| formula | space group | system | method | result |
|---|---|---|---|---|
| AuAg5 | P-62m | (10-10) slab, 4.3 Å thick | HSE | calculated band gap Eg 0.00 eV |
| NbVMo2 | Fm-3m | - | PET-MAD-S 1.6 (machine-learned potential) | lowest optical-branch frequency at the BZ center (negative for an imaginary mode) 181.9 1/cm |